First-principles data

With N12, we obtain for chalcopyrite CuAlS2 a formation energy of -0.73 eV per atom.
Calculations on MgSb2F8 (space group C2/m) with r2SCAN+D3(BJ) yield a formation energy of -2.84 eV per atom.
With SCAN+rVV10, we obtain for TiTaCo2Al4 (space group P4mm) (remark: doubtful: it includes the strain energy of another functional's geometry) a formation energy of -0.33 eV per atom.
Calculations on MoNi2Zn (space group P4/mmm) with DFT (r2SCAN) yield a formation energy of -0.12 eV per atom.
Calculations on Pb2Sn2SeS2Te (space group Amm2) with r2SCAN+rVV10 yield a formation energy of -0.54 eV per atom.
With hybrid DFT (HSE06), we obtain for Mg2La3In (space group P4/mmm) (remark: doubtful: it includes the strain energy of another functional's geometry) a formation energy of -0.32 eV per atom.
With r2SCAN+rVV10, we obtain for Sb2AsTeS (space group C2/m) (remark: doubtful: it includes the strain energy of another functional's geometry) a formation energy of -0.15 eV per atom.
With SevenNet-l3i5 (machine-learned potential), we obtain for Nb2VB6 (space group R-3m) a formation energy of -0.68 eV per atom.
With MACE-MPA-0 (machine-learned potential), we obtain for TaPt (space group P4/nmm) a formation energy of -0.61 eV per atom.
Calculations on Pt2PdGe4 (space group R-3m) with DFT (LDA) (remark: doubtful: it includes the strain energy of another functional's geometry) yield a formation energy of -0.38 eV per atom.
With SevenNet-0 (machine-learned potential), we obtain for Hf2Mn3Ge (space group P63/mmc) a formation energy of -0.42 eV per atom.
Calculations on TaMn2S6 (space group C2/m) with r2SCAN+rVV10 yield a formation energy of -1.00 eV per atom.
Calculations on Nb8V (space group I4/mmm) with SevenNet-0 (machine-learned potential) yield a formation energy of 0.03 eV per atom.
With r2SCAN+D3(BJ)-ATM, we obtain for As2O3 (space group P21) a formation energy of -1.28 eV per atom. Experiment gives As2O3 (phase not stated) a formation enthalpy of -157 kcal/mol (298 K).
With DFT (r2SCAN), we obtain for Zr3TiO8 (space group Cmmm) a formation energy of -3.57 eV per atom.
Calculations on CsIBr (space group Cm) with PET-OMAD-S (machine-learned potential) yield a formation energy of -1.31 eV per atom.
Calculations on Ru4Pd2Ni2Si7Ge (space group Cm) with DFT (r2SCAN) yield a formation energy of -0.53 eV per atom.
Calculations on CaZrP (space group P4/nmm) with mBEEF (remark: doubtful: it includes the strain energy of another functional's geometry) yield a formation energy of -1.01 eV per atom.
With r2SCAN-L, we obtain for InAl3Ga2Se5S (space group Cm) (remark: doubtful: it includes the strain energy of another functional's geometry) a formation energy of -0.77 eV per atom.
Calculations on Fe2PtAu (space group P4/mmm) with rMS-RPBEl (remark: doubtful: it includes the strain energy of another functional's geometry) yield a formation energy of -0.15 eV per atom.
With r2SCAN-L, we obtain for La2AuSi2 (space group C2/m) (remark: doubtful: it includes the strain energy of another functional's geometry) a formation energy of -0.79 eV per atom.
With TPSS, we obtain for Rb2CuAuIBr5 (space group Fmm2) (remark: doubtful: it includes the strain energy of another functional's geometry) a formation energy of -0.90 eV per atom.
With DFT (r2SCAN), we obtain for ZrUS2Se2 (space group Pmn21) a formation energy of -1.63 eV per atom.
Calculations on Fe2Co3Ga (space group P-3m1) with DFT (LDA) (remark: doubtful: it includes the strain energy of another functional's geometry) yield a formation energy of -0.12 eV per atom.